Simulation summary

At the r²SCAN level, LaNiBC (P4/nmm) shows a formation enthalpy of -0.40 eV per atom.

At the r²SCAN level, silver niobate (R-3, rhombohedral) shows a formation enthalpy of -2.08 eV per atom.